Simulation summary

Calculations on a Pd substitutional on Cu in L21 TiCu$_2$Al (1-in-16 replacement) with r2SCAN-L yield a density of states within about 0.4 eV of the Fermi level of 0.435 states/eV per atom.

Calculations on a neutral N interstitial in Ir3B2 in Fdd2 (30-atom cell) with PBEsol yield a density of states within about 0.4 eV of the Fermi level of 0.501 states/eV per atom.

Calculations on a vanadium substitutional on Cr in cubic Cr$_2$Rh intermetallic in No. 227 (1-in-16 replacement) with r2SCAN yield a density of states within about 0.4 eV of the Fermi level of 0.791 states/eV per atom.

Calculations on trigonal In$_3$Al$_3$P$_5$Sb in No. 156 with r2SCAN+SOC yield a density of states within about 0.4 eV of the Fermi level of 0.067 states/eV per atom.

Calculations on a Pb substitutional on Mg in tetragonal MgYPd$_2$ intermetallic in No. 123 (1-in-8 replacement) with r2SCAN yield a density of states within about 0.4 eV of the Fermi level of 0.408 states/eV per atom.

Calculations on a Fe substitutional on Sn in trigonal NbSnS$_2$Se$_2$ in No. 164 (1-in-4 replacement) with HSE06 yield a density of states within about 0.4 eV of the Fermi level of 0.230 states/eV per atom and a largest spin moment on one atom of 1.239 μB.

With optPBE-vdW, we obtain for a Sc substitutional on Ti in monoclinic hafnium titanium molybdenum silicide HfTiMoSi$_6$ in No. 3 (1-in-4 replacement) a density of states within about 0.4 eV of the Fermi level of 0.304 states/eV per atom.

With PBEsol, we obtain for tetragonal PdPt$_2$CoNi intermetallic in No. 99 a density of states within about 0.4 eV of the Fermi level of 1.356 states/eV per atom, a spin polarisation near the Fermi level of -38.51 % and a largest spin moment on one atom of 1.893 μB.

Calculations on InCu4Tb in F-43m, no. 216 with EV93 yield a density of states within about 0.4 eV of the Fermi level of 0.779 states/eV per atom, a spin polarisation near the Fermi level of -73.73 % and a largest spin moment on one atom of 5.745 μB.

Calculations on a Hf substitutional on Ta in hexagonal ordered Ta$_{0.5}$Nb$_{0.5}$VN$_2$ in No. 187 (1-in-4 replacement) with PBEsol yield a density of states within about 0.4 eV of the Fermi level of 0.357 states/eV per atom.

With r2SCAN-L, we obtain for cubic MgZrIrCo intermetallic in No. 216 a density of states within about 0.4 eV of the Fermi level of 0.410 states/eV per atom.

Calculations on a Hg substitutional on Cu (4-fold site) in monoclinic copper indium oxide Cu$_3$InO$_6$ in No. 12 (1-in-9 replacement) with HISS yield a density of states within about 0.4 eV of the Fermi level of 0.068 states/eV per atom, a spin polarisation near the Fermi level of -100 %, a net spin moment of the cell of 11 μB and a largest spin moment on one atom of 1.134 μB.